DFT results

HISS+SOC predicts that a 2D slab of SnPt₂O₆ in C2/m, monoclinic (2 monolayers) has an electron effective mass m* of 1.05 m₀.
r2SCAN predicts that Li₂RhO₂F in P-3m1, trigonal has a calculated largest gap near E_F of 2.152 eV and a calculated HOMO-LUMO energy gap ΔE_HL of 2.152 eV.
r2SCAN+rVV10 gives the (101) surface of V4MoMn5 in P4/mmm (11.2 Å film) a DOS within ~0.2 eV of E_F of 0.608 states/eV per atom.
HSE03 gives Y₃MnAl₃Si₂ in P-62m, hexagonal (remark: not the ground state) a calculated band gap of 0.00 eV.
r2SCAN+rVV10+SOC predicts that InBiO₂ in R-3m, rhombohedral has a DOS within ~0.4 eV of E_F of 0.135 states/eV per atom.
PBEsol gives a (001)-oriented surface of ScNbGe in P4/nmm, tetragonal (d_slab = 22.1 Å) a work function φ of 2.70 eV.
PBEsol predicts that a (110)-oriented surface of RhSn₄ in I4₁/acd, tetragonal (d_slab = 8.9 Å) has a work function φ of 4.27 eV.
PBEsol predicts that a (100)-oriented surface of Zr₂N₂O in I4/mmm, tetragonal (d_slab = 10.0 Å) has an EA of 2.72 eV.
r2SCAN gives the (101) surface of Rh5Ni4 in I4/mmm (9.9 Å film) a work function φ of 4.73 eV.
PBEsol gives ordered Cs₂AuAs₀.₅P₀.₅ in Amm2, orthorhombic a G_VRH of 6.26 GPa, an E_VRH of 16.89 GPa, a formation energy referenced to the Cmcm phases of Cs₂AuAs and Cs₂AuP of -0.128 meV per atom, a Poisson's ratio (Hill) of 0.348, a longitudinal sound velocity v_l (polycrystalline) of 2.067 km/s and a S-wave velocity of the polycrystalline material of 0.998 km/s.
HSE06 predicts that a neutral Pd vacancy in Sc2PdZn5 in P21/m (32-atom cell) has a DOS within ~0.4 eV of E_F of 0.346 states/eV per atom.
LDA gives AgSnBi in I4mm, tetragonal (remark: doubtful: it includes the strain energy of another functional's geometry) an E_f of 0.13 eV per atom.
vdW-DF-cx predicts that Sn substituting for Zn in Sc₃Cu₂Zn in P4/mmm, tetragonal (1 of 4 replaced) (remark: doubtful: it includes the strain energy of another functional's geometry) has a ΔE_sub of -0.74 eV.
HSE06 gives a (11-20)-oriented surface of Mg₄IrRhGe₂ in P-6m2, hexagonal (d_slab = 6.4 Å) (remark: doubtful) a DOS within ~0.2 eV of E_F of 0.384 states/eV per atom.
r2SCAN gives Cd substituting for Ga (site 2 of 7) in ordered Ga₀.₈₇₅Al₀.₁₂₅P₀.₅As₀.₅ in R3m, rhombohedral (dopant: Cd, 4.76%) a lattice constant a of 3.935 angstrom, a lattice parameter c of 77.53 angstrom, an avg. dopant–NN distance (4 neighbors) of 2.573 angstrom and a ΔV/V (per-atom volumes) of 0.770 %.
LDA predicts that the (110) surface of TaPt in P4/nmm (14.2 Å film) (remark: doubtful) has a DOS within ~0.2 eV of E_F of 0.658 states/eV per atom.
optB88-vdW gives Hf₃Ta₂Se₁₀ in C2/m, monoclinic (remark: doubtful: it includes the strain energy of another functional's geometry) an E_f of -1.18 eV per atom.
PBEsol predicts that the neutral Ir vacancy (next to 12 Ir) in Ir₇In in Fm-3m, cubic (32-atom supercell, Ir-rich conditions) has a defect formation enthalpy ΔH_f of 2.96 eV.
HSE06 gives a (100)-oriented surface of LaZnNiGe₂ in I-4m2, tetragonal (d_slab = 8.3 Å) a DOS within ~0.2 eV of E_F of 0.386 states/eV per atom.
r2SCAN gives Al substituting for Ge in Sr₃Ga₃Ge₂TaO₁₄ in P321, trigonal (1 of 4 replaced) a lattice constant a of 8.413 angstrom, a lattice parameter c of 5.102 angstrom, an avg. dopant–NN distance (4 neighbors) of 1.749 angstrom and a ΔV/V (per-atom volumes) of 0.096 %.
HSE06+D3(BJ) predicts that a 2D slab of VSn₂PtS₈ in Cm, monoclinic (number of layers: 1) (remark: doubtful: this k-mesh is coarse for a metal) has an ionization potential (IP) of 6.63 eV.
PBEsol+DMFT predicts that Ni substituting for Cu in Cu₂TlAlSe₄ in I-42m, tetragonal (1 of 8 replaced) has a maximum PM-phase persistent d-shell moment of 0.901 μ_B and an instantaneous d-shell moment (maximum over sites) of 1.030 μ_B.
HSEsol gives Cu2SiS3 in Cmc21 a calculated band gap of 2.46 eV. When Cu2SiS3 (phase not stated) is measured, the band gap is 2.56 eV.
r2SCAN predicts that Cu substituting for V in D022 VPt3 in I4/mmm (1 in 8) (remark: doubtful) has a DOS within ~0.4 eV of E_F of 0.900 states/eV per atom, a spin polarization ratio near the Fermi energy of 23.54 %, a net spin magnetic moment per cell of 6.321 μ_B and a largest single-site spin moment (m_max) of 1.412 μ_B.
r2SCAN gives neutral Ru on the Al site in RuCoAl in F-43m, cubic (24-atom cell, chemical potentials of the pure elements) a defect formation enthalpy ΔH_f of 1.66 eV.
LDA predicts that a (10-10)-oriented surface of NiWP₂ in P6₃/mmc, hexagonal (d_slab = 5.7 Å) has a calculated band gap of 0.00 eV.
LDA gives Y substituting for Sc in Sc2RhGa8 in Cmmm (1 in 6) (remark: doubtful: it includes the strain energy of another functional's geometry) a ΔE_sub of -0.05 eV.
r2SCAN predicts that a (110)-oriented surface of Sc₅Co₄Cu in P4/mmm, tetragonal (d_slab = 6.5 Å) has a DOS within ~0.2 eV of E_F of 0.893 states/eV per atom.
r2SCAN+SOC predicts that a (110)-oriented surface of TlInF₃ in C2/m, monoclinic (d_slab = 16.7 Å) (remark: doubtful: it includes the strain energy of another functional's geometry) has an E_surf of 0.25 J/m^2.
HISS gives the (11-20) surface of SrRhF6 in R-3m (3.6 Å film) a calculated band gap of 3.78 eV.
r2SCAN predicts that Hf substituting for La in Rb₃LaCl₆ in R-3, rhombohedral (1 of 4 replaced) has a ΔE_sub of 3.39 eV.
PBEsol predicts that P substituting for Si (next to 2 C) in Si₄C in I4₁/amd, tetragonal (1 of 40 replaced) has a DOS within ~0.4 eV of E_F of 0.150 states/eV per atom.